Computed values

rev-vdW-DF2//r2SCAN+rVV10 gives the etch step (*O)2Si(OH)2 + HF(g) + NH3(g) → (*O)2SiF(OH) + H2O(g) + NH3(g) (HF replacing OH, with NH3 as the proton's relay) on α-quartz SiO2(0001) with 9.7 Q2 silanols (OH groups) per nm² (periodic surface cell, 1.44 nm² in area) (remark: r2SCAN+rVV10 missed its lab check on barriers; a barrierless path may exist; a higher saddle may lie on the way; the saddle covers only a later part of the step; the saddle may be that of another motion) an intrinsic activation energy (relative to the adsorbed reactant) of 0.87 eV, a transition state energy with respect to the separated reactants of -0.48 eV and a highest overall barrier between any state and a later state, with the desorption step counted of 1.28 eV.
DD-r2SCAN gives a defect pair of a W substitutional on Hf and an Y substitutional on Hf in HZO (space group Pc) (atomically ordered alloy, global-minimum geometry for each charge state q) (remark: not checked against measurements) a trace of the relaxation volume tensor for q = -1, EF at the VBM of 5.1 Å^3 and a defect relaxation volume in charge state -1 at EF = E_CBM of 2.9 Å^3.
PBEsol on HSE06 geometries gives a defect pair of a Lu substitutional on Hf and a missing O atom in monoclinic hafnium oxide (space group P2_1/c) (charge 0, spin 1/2, on the O site with 3 Hf at a mean 2.08 Å, about C1 symmetry, nucleus: Lu with 6 O at 2.13 to 2.27 Å, part of the defect, 4.05 Å from the atom with the most spin) a Voronoi atomic spin population ρ of 0.155 electrons.
r2SCAN predicts that a Ga atom (with a share of the trapped electrons; neighbours O at 1.88, 1.88 and 1.93 Å; nearest metal Zn at 2.52 Å; 1.69 Å from the defect) at an O vacancy holding one H (charge -1; as H on metal; the missing O was bonded to 1 Ga and 3 Zn; nearest metals Zn at 1.5 Å, Ga at 1.7 Å, Zn at 2.0 Å, Zn at 2.3 Å and Ga at 3.4 Å) in amorphous In-Ga-Zn oxide (In:Ga:Zn = 1:3:6) (remark: such values missed their lab check; a learned potential made the glass; metals trap two of the electrons, and in HSE06 such forms are almost never as stable as charge +1) has a ⁷¹Ga C_Q of 15.3 MHz and a η (EFG) of 0.45.
rev-vdW-DF2 predicts that the band of the Ga-O stretch of OH bonded to Ga (the higher in wavenumber of 2 such; one mode per cell) at the reacting site before the step O-H* + TiCl4 → O-TiCl3* + HCl on a-InGaZnO4 terminated by OH at an areal density of 6.9 nm⁻² (computational cell 1.2 nm² in area) (remark: not checked against measurements; one small patch, and a learned potential made the glass) has an infrared intensity I⊥ (per cell, field perpendicular to the surface plane) of 24 km/mol.
harmonic transition-state theory on r2SCAN+rVV10//rev-vdW-DF2 gives the reaction Ru(dmbd)(CO)3* + O* → Ru(dmbd)(CO)2* + CO2* on Ru(10-15) (dmbd: 2,3-dimethylbutadiene) (remark: the same calculation in rev-vdW-DF2 missed its lab check on barriers; a bond is so stretched that an adsorbate may be little more than its pieces; the barrier may be far too high, as the path may not begin at the reactant's lowest pose; only an estimate, as no saddle converged) a 300 °C reverse rate constant per site at unit coverages, log10(k/s⁻¹) of -1.9.
HSE06-D3(BJ)//r2SCAN+rVV10 with a ωB97M-V cluster correction predicts that the etch step (*Ge)3Ge(OCH3) + H2O(g) → (*Ge)2Ge(OCH3)(OH) + *GeH (H2O breaking the Ge-Ge back bond) on Ge(111), with one H on each top Ge atom (1.25 nm² cell) (remark: not checked against measurements) has an adsorption energy ΔE_ads of the unreacted species (more negative = more strongly bound) of -0.33 eV and an energy of reaction (infinitely separated reactants to product) of 0.78 eV.
HSE06-D3//r2SCAN+rVV10 gives MoF6 adsorption on clean P6_3mc ZnO(10-10) (0.75 intact molecules per nm²) (remark: not checked against measurements; at best metastable, as a reacted form is lower in r2SCAN+rVV10; a bond of the surface opens) an E_ads (negative for stable adsorption) of -2.17 eV.